Calculated properties

According to r2SCAN+rVV10, the reaction Ge-Se + CH3OH → Ge-OCH3 + H-Se of one molecule with one Ge-Se bond in GeSe in the amorphous state (at one 2.4 Å bond picked as typical, with the attacked Ge bonded to 2 Se and 2 Ge, and the leaving Se to 2 Ge at an angle of 96° to the bond, with the molecule beside it, before it reacts) (remark: a learned potential made the glass) has an internuclear distance r between the attacked germanium and the leaving selenium of 2.40 Å, an interatomic distance from the attacked Ge center to the O of the reacting molecule of 5.48 Å, a d(O_molecule–H_transferred) of 0.99 Å and a Se···H distance (leaving atom to transferred atom) of 7.08 Å.

According to harmonic transition-state theory on optB88-vdW//rev-vdW-DF2, the surface reaction Al(CH3)Cl* → AlCl* + CH3* on η2 CuAl(001) (Al/Cu termination, b < c < a setting) (remark: the same calculation in rev-vdW-DF2 missed its lab check on barriers) has a decadic logarithm of the forward rate coefficient in s⁻¹ at 200 °C of 5.8, a decadic logarithm of the forward rate coefficient in s⁻¹ at 300 °C of 7.0, a decadic logarithm of the forward rate coefficient in s⁻¹ at 400 °C of 7.8 and a log10 of the reverse rate constant in s⁻¹ at 300 °C, per site at unit coverages of 7.4.

At the optB88-vdW//rev-vdW-DF2 level, atomic O adsorbed on Ru(0001) precovered with 1.9 Me-amd per nm² (1.59 nm² cell, Me-amd: N,N'-dimethylacetamidinate) (remark: the same calculation in rev-vdW-DF2 missed its lab check on clean surfaces) shows a formation energy with H2O(g) and H2(g) as reference states of -0.69 eV.

According to PBEsol on rescaled r2SCAN geometries, the Ir-H pair (Ir on Cu's site and interstitial H) in Cu (copper) in #225 (cell with 108 lattice sites, defect–defect distance 3.20 Å, 3 bridging host atoms, H 6-fold coordinated to Cu) (remark: not checked against measurements) has a binding energy Eb (positive values indicate an attractive interaction) of -0.062 eV.

At the RPBE on rescaled r2SCAN geometries level, the Si-O pair (Si on Cu's site and interstitial O) in CuAl2 (copper dialuminide) in #140 (θ phase, supercell of 96 sites, pair separation 5.62 Å, no common host neighbour, O coordinated by 4 Al) (remark: not checked against measurements; the lone Si has another site of nearly the same energy) shows a binding energy Eb (positive values indicate an attractive interaction) of -0.041 eV.

According to r2SCAN, an H-occupied O vacancy in amorphous In-W oxide with In:W = 14:1 (avg. over sites) (remark: a learned potential made the glass; not checked against measurements; only 4 of 12 sites gave a value) has an energy change per H on filling the vacancy from H2 gas (negative if energy is released), charge state 0 when empty and +1 when filled, EF = EC of -0.97 eV.

At the CCSD(T)//ωB97X-D3(BJ) level, the gas-phase dissociative electron attachment e⁻ + Rh(NH2)(chd) → Rh(chd) + NH2⁻ (chd: 1,3-cyclohexadiene) (remark: not checked against measurements; some of this molecule's thresholds have a large triples correction) shows a reaction threshold energy from thermochemistry at 0 K of 3.03 eV.

According to HSE06, an O vacancy with added H near the interface of amorphous Hf0.5Zr0.5O2 on amorphous SiO2 (0.3 Å into the amorphous Hf0.5Zr0.5O2 from interface 1) (remark: one site in one model) has a total spin magnetisation in charge state +1 of 0.00 Bohr magnetons, a closest-neighbor bond length of the H atom, to Si, charge state +1 of 1.492 Å and an IAO charge of the H atom, charge state +1 of -0.22 e.

At the r2SCAN level, As hopping between interstitial positions in rhombohedral perovskite lanthanum aluminate (path: the lowest for long-range travel, charge +3) (remark: rough, as the host's stress is far from linear; an unconfirmed saddle; a doubtful electronic state; not checked against measurements) shows an activation energy for migration under hydrostatic strain, volume change -1.5% of 1.119 eV, an activation energy for migration under hydrostatic strain, volume change +1.5% of 1.130 eV and an Em at +2% biaxial (001) in-plane strain of 1.161 eV.

At the ωB97M-V/SMD//B3LYP-D4 level, the first transition state in the aqueous cleavage of the Si-N bond of Si(OH)3-NHSiH3 (a cluster model of silicon nitride) by H3PO4 (2 further explicit waters, etchant at 1 mol/L, associative path; at this point: Si-O forms) shows a Si-N Wiberg bond order (bond to the leaving group) of 0.54, an IAO net charge q(Si) of the central atom of 1.89 e, an IAO charge q(N) of the leaving atom of -0.94 e and a Wiberg bond index of the forming Si–O bond of 0.10.

At the HSE06 ΔSCF on r2SCAN geometries level, the Mg_In-Mo_In complex in bixbyite indium oxide (charge +2, on the In site with 6 O at 2.18 Å and the In site with 6 O at 2.13 to 2.23 Å, atom: Mg with 6 O at 2.03 to 2.51 Å, part of the defect) (remark: such values missed their lab check, which had only other elements; the frozen core may make Mg's shifts 10 to 20% too large) shows a Mg 2p core-level binding energy shift relative to substitutional Mg on the In site in charge state -1 of 1.32 eV.

According to r2SCAN+rVV10, the reaction Ta-O + HCl → Ta-Cl + H-O of one molecule with one Ta-O bond in Ta2O5 in the amorphous state (pre-reaction complex at one 1.89 Å bond chosen for a low-energy transition state, attacked Ta bonded to 5 O, leaving O bonded to 2 Ta, Ta–O–Ta angle 160°) (remark: a learned potential made the glass) has a Bader charge on the attacked Ta atom of 2.93 e, a net atomic charge of the leaving O from Bader analysis of -1.16 e, an atoms-in-molecules (AIM) net charge of the molecule's chlorine of -0.39 e and an AIM charge on the hydrogen atom being transferred of 0.38 e.

At the DD-PBE0 on HSE06 geometries level, the Se_Si-Sn_Si complex in silicon-I (charge +1, spin 1/2, about C3v symmetry, nucleus: Sn with 3 Si at 2.52 Å and 1 Se at 2.71 Å, part of the defect, 4.15 Å from the atom with the most spin) (remark: probably depends on the cell's size) shows a N↑ − N↓ in the atom's Voronoi cell of 0.057 electrons.

According to DD-PBE0 on r2SCAN geometries, interstitial Ag in Si-rich a-SiN:H (13 at.% H) (charge state +1, EF at midgap, averaged over the lowest-energy site of each cell) (remark: not checked against measurements; the glass is a bond-switching model) has a solution energy relative to a free Ag atom of -0.63 eV.

According to rev-vdW-DF2, the reaction SiHCl3* → SiHCl2* + Cl* on Si-terminated CoSi2(111) precovered with 3.6 CO per nm² (1.12 nm² cell) (remark: not checked against measurements) has an energy change of the surface reaction, each species adsorbed on its own of -0.40 eV.

At the DD-PBE0 on r2SCAN geometries level, an extra Sb atom in amorphous sp²-bonded BN (charge +2, Fermi level at mid-gap, mean over cells' lowest sites) (remark: not checked against measurements; the glass is a bond-switching model; the glass settled further in some cells) shows a solution energy relative to a free Sb atom of -0.04 eV.

At the DD-r2SCAN level, the V_In-H_i complex in InGaZnO4 (IGZO) in #10 (cation-ordered structure, In site coordinated by 6 O, average distance 2.19 Å, total magnetic moment 1 μB for q = -1 and 0 μB for q = -2) (remark: such barriers missed their lab check, and real ones can be far lower) shows an electron capture barrier Eb (classical, CCD, initial charge state q = -1) of 0.13 eV, a Marcus barrier for conduction-band electron capture by the -1 charge state of 0.17 eV and a ΔEb for h⁺ capture (Marcus), initial charge state -2 of 0.10 eV.

According to RPBE on r2SCAN geometries, Zn migration by the vacancy mechanism in TaN in P-6m2 (on N's site, paired with a vacancy of N) (remark: not checked against measurements; may not be converged with the cell's size) has an Eb(solute–vacancy), with Eb > 0 for attraction of 0.82 eV.

At the r2SCAN+rVV10//rev-vdW-DF2 level, the reaction SiClI2* → SiI2* + Cl* on Si-terminated Mo5Si3(110) (remark: the same calculation in rev-vdW-DF2 missed its lab check) shows an activation barrier relative to the adsorbed reactant of 0.44 eV.

At the ωB97M-V//r2SCAN+rVV10 level, the reaction O-Co(iPr-amd)* + H2O → O-Co(OH)* + HiPr-amd (co-reactant's ligand exchange; following O-H* + Co(iPr-amd)2 → O-Co(iPr-amd)* + HiPr-amd; the grafted Co is bonded to one O and one OH of the surface; iPr-amd = N,N'-diisopropylacetamidinato) on α-cristobalite SiO2(101) with 4.9 Q3 silanols (single Si-OH) per nm² (1.63 nm² supercell) (remark: not checked against measurements; the reference surface isn't in its lowest form; the reference surface relaxed to a lower form) shows a reactant adsorption energy (negative if bound) of -0.75 eV, an E(separated products) − E(separated reactants) of 1.07 eV, an E(separated products, best site found) − E(separated reactants) of 0.63 eV, a product-complex energy relative to the separated reactants (products adsorbed, not yet desorbed) of -0.88 eV and an E_des (product) of 1.96 eV.

At the rev-vdW-DF2 level, an ordered monolayer of the sulfonic acid C6H6O3S (R-SO3H → RSO3* + H*, R = phenyl, H* on a surface anion) on bare tetragonal SrTiO3(001), TiO2-ended (3.3 molecules per nm², 1 per cell) (remark: not checked against measurements) shows a monolayer formation energy per molecule from the uncoated substrate and the vapor (negative values favorable) of -2.91 eV and an energy change per unit area on reaction of the gas with the uncoated surface (negative if energy is released) of -9.6 eV/nm².

According to binary-encounter-Bethe (BEB) theory on G0W0 levels//ωB97X-D3(BJ), gaseous Si(vinyl)Cl3 (name: trichloro(vinyl)silane) (remark: not checked against measurements) has an ionization rate constant Kiz for Maxwellian electrons at Te = 2 eV of 2.8e-16 m³/s, an ionization rate constant Kiz for Maxwellian electrons at Te = 3 eV of 2.9e-15 m³/s, an ionization rate constant Kiz for Maxwellian electrons at Te = 5 eV of 2.2e-14 m³/s and an ionization rate constant Kiz for Maxwellian electrons at Te = 10 eV of 1.2e-13 m³/s.

At the PBEsol on HSE06 geometries level, the Mg_Hf-Cu_i complex in m-hafnium oxide (charge 0, spin 1/2, about C1 symmetry, nucleus: O with 1 Cu at 1.95 Å and 3 Hf at 2.14 to 2.22 Å, 1.95 Å from the atom with the most spin) shows an isotropic part of the ¹⁷O hyperfine tensor of -36.2 MHz, an anisotropic ¹⁷O hyperfine coupling constant b (A∥ = a + 2b) of -17.4 MHz, a ¹⁷O NQCC of -3.42 MHz and a N↑ − N↓ in the atom's Voronoi cell of 0.104 electrons.

At the HSE06 level, Na/In co-substituted wurtzite ZnO with cation-site fractions of 25% Na and 25% In (stress-free, Zn24Na12In12O48 SQS supercell, one configuration, monodomain) (remark: the same calculation in r2SCAN+rVV10 missed its lab check; uncertain, as one strain is very soft) shows a 31 component of the piezoelectric strain tensor d of -14.4 pm/V and a 15 component of the piezoelectric strain tensor d of -11.8 pm/V.